At the PET-OMat-S (machine-learned potential) level, TaCs₂Br₆ (space group P-3m1) shows a wavenumber of the lowest-lying optical phonon at the Brillouin zone centre (negative if imaginary) of 28.69 cm^-1.